Calculated properties

crystal	space group	theory	real part of the dielectric function at 633 nm	imaginary part of the dielectric constant at a wavelength of 633 nm
HfZr4N5	I4/m	r2SCAN	-15	1.6
Ti4C2AsTe	P-6m2	r2SCAN	3.5	16
TiV3Ga2C2	P3m1	r2SCAN	7.5	19
Sr5CaAs4	Immm	r2SCAN+rVV10	9.9	2.6
CeEuN2	R-3m	r2SCAN	9.3	6.0
Mg6Cu2In	Immm	r2SCAN	-29	17
LaCuC	C2/m	r2SCAN	-2.9	9.5
BaCePt2As2	P-3m1	r2SCAN	3.3	11